compound & symmetry & theory & V/N [A^3/atom] \\
\hline
Ca4MgTl5 & P4/mmm & DFT (r2SCAN) & 28 \\
Na3Al3(BO3)4 & F-43c & DFT (r2SCAN) & 14 \\
Li2CuPb & F-43m & DFT (r2SCAN) & 16 \\
InSn2Cl5 & C2/m & r2SCAN+rVV10 & 29 \\
ordered W0.5Mo0.5Se2 & P-6m2 & DFT (r2SCAN) & 24 \\
LiAc3Bi5 & P63/mcm & r2SCAN+rVV10 & 32 \\
K2PdH5 & P4/mmm & r2SCAN+rVV10 & 16 \\
LiSrBi2 & P4/nmm & DFT (r2SCAN) & 30 \\